Simulation summary

Q: What does r²SCANh give for Ag3 Hg2 In3 Te8 [P-4, no. 81]?
A: The V/N is 34 Å3/atom.

Task: estimate the r²SCAN+U result for Mn3 Ni2 O8 [R-3m, no. 166].
Answer: shear modulus 72 GPa and Young's modulus E 180 GPa